Simulation summary

[r2SCAN meta-GGA] ordered Ge0.5Sn0.25Si0.25O2 (Immm), neutral V_{O} (next to 1 Ge, 1 Si and 1 Sn), supercell of 36 atoms: theoretical largest energy gap near the Fermi level = 2.189 eV, theoretical E_LUMO − E_HOMO = 2.189 eV
[DFT (PBE)] PtPdSi2 (Pmn2_1), (100) face, film 3.6 angstroms in thickness: specific surface energy = 1.14 J/m²
[RPBE] Zr3Co2Ni2Si5 (Pmm2) (remark: doubtful: the average over energy may be far from the value at the Fermi level itself, and can even change the other way): density of electronic states g(E) within roughly 0.4 eV on either side of the Fermi level = 0.385 states/eV per atom
[DFT (PBEsol)] Ge3CSi6 (Cm): average distance from Ge to its 4 nearest neighbors = 2.335 angstrom, average distance from C to its 4 nearest neighbors = 2.063 angstrom
[HSE06 hybrid DFT] ordered Ga0.75Al0.25N (P-43m), Sn_{Ga}, 8.33% Sn substitution (remark: doubtful): total magnetization of the cell = 0.000 μ_B, maximum spin magnetic moment on a single atom = 0.000 μ_B
[r2SCAN+SOC] Zr2NbC2N (P-3m1), (10-10) face, film 5.6 angstroms in thickness (remark: doubtful: it includes the strain energy of another functional's geometry): specific surface energy = 3.47 J/m²
[DFT (PBEsol)] Sc2GaAlN4 (P3m1), (11-20) surface, 8.3 Å film: CBM depth below vacuum = 2.32 eV
[DFT-LDA] WNbS4, sheet: density of electronic states g(E) within roughly 0.4 eV on either side of the Fermi level = 0.440 states/eV per atom